Calculated properties

[DFT-HSE06] YIr4Ga6, film with its surfaces parallel to the (001) planes, ~9 Å thick, indexed on the ordered crystal's axes, outermost Ga replaced by Cd (remark: doubtful: this k-mesh is coarse for a metal): vacuum work function = 4.0 eV
[HSEsol] MgHf4Zn (P4/mmm), (110) surface, 8.9 Å film: vacuum work function = 3.9 eV
[DFT-PBEsol] Ba4SrAu (P21/m), (010) surface, 8.4 Å film: vacuum work function = 2.4 eV
[HISS] (010) CaScNi2Al4 surface (Amm2), 6.0 Å thick layer: vacuum work function = 3.8 eV
[DFT (LDA)] SrCuMnTe3 (P21/m), (010) surface, 8.3 Å film: vacuum work function = 4.5 eV
[HSE12s] Hf2VS3Se3 (Cm), 2D sheet, 1-layer (remark: doubtful: this k-mesh is coarse for a metal): vacuum work function = 6.7 eV
[DFT (LDA)] (101) Ti5GeSb2 surface (I4/mcm), 6.9 Å thick layer: vacuum work function = 3.9 eV
[MS-PBEl] InSb2Te4 (R-3m), 2D sheet, 1-layer: vacuum work function = 4.5 eV
[DFT-r2SCAN] (10-11) Co2AgSn4 surface (R-3m), 7.1 Å thick layer: vacuum work function = 4.4 eV
[DFT-r2SCAN] Au3CuIn, (100) film, about 8 Å thick (on the ordered crystal's own axes), with Sn for the outermost In: vacuum work function = 4.7 eV
[DFT-PBEsol] Co5Pt6Cu, (010) film, about 11 Å thick ({110} on the underlying tetragonal axes): vacuum work function = 5.3 eV
[DFT (LDA)] HfPtCuIn (F-43m), (110) surface, 4.6 Å film: vacuum work function = 4.4 eV
[DFT-HSE06] (11-20) Pt2PdNi3 surface (P3m1), 4.0 Å thick layer: vacuum work function = 4.5 eV
[DFT-PBEsol] (101) MoFe4 surface (I4/mmm), 8.4 Å thick layer: vacuum work function = 4.3 eV
[EV93] (100) W2CoPt surface (I4/mmm), 3.8 Å thick layer: vacuum work function = 4.0 eV
[DFT-PBEsol] InSn3Bi (P21/m), (010) surface, 6.0 Å film: vacuum work function = 3.9 eV
[HLE17] (10-10) Cd2HgO3 surface (R-3m), 4.9 Å thick layer (remark: doubtful: the run may have ended in a false, metastable or unconverged electronic or spin state): vacuum work function = 6.0 eV
[DFT (LDA)] (001) Pb2CdS3 surface (Immm), 6.1 Å thick layer: vacuum work function = 4.4 eV
[DFT-r2SCAN] (110) Hf4IrAu surface (P4/mmm), 4.6 Å thick layer: vacuum work function = 4.0 eV
[DFT-PBEsol] CaSc4Pd5, film with its surfaces parallel to the (110) planes, ~9 Å thick, indexed on the ordered crystal's axes, outermost Ca replaced by Ba: vacuum work function = 3.1 eV
[DFT-HSE06] (11-20) Ca2LaN2 surface (R-3m), 3.7 Å thick layer: vacuum work function = 1.8 eV
[DFT-HSE06] Mg3YSc3, (0001) film, about 13 Å thick (on the ordered crystal's own axes) (remark: doubtful: this k-mesh is coarse for a metal): vacuum work function = 3.8 eV
[HSE12s] Ni2AuZn, film with its surfaces parallel to the (100) planes, ~8 Å thick, indexed on the ordered crystal's axes, outermost Au replaced by Pt (remark: doubtful: the cells may be in different spin or electronic states, so their differences needn't come from the stated change): vacuum work function = 4.6 eV
[DFT-r2SCAN] (010) Sc5TiAs6 surface (C2/m), 11.4 Å thick layer: vacuum work function = 3.8 eV